Computed values

Q: What does r2SCAN+rVV10 give for the reaction SiH4(g) → SiH3* + H* (dissociative adsorption; SiH3 goes to the Sb atom and H to the Si atom) at the two atoms of one dimer (bare Si and bare Sb) on unpassivated, adsorbate-free Si(001) surface, 2×1 (periodic surface cell, 2.36 nm²) (remark: other bonds change too; the saddle covers only part of the step)?
A: The Si-Sb distance at the transition state (a bond that the reaction forms) is 3.43 Å, the H-Si distance at the transition state (a bond that the reaction forms) is 1.55 Å, the Si-H distance at the transition state (a bond that the reaction breaks) is 2.10 Å and the lower bound on the transition state's imaginary frequency is 466 cm-1.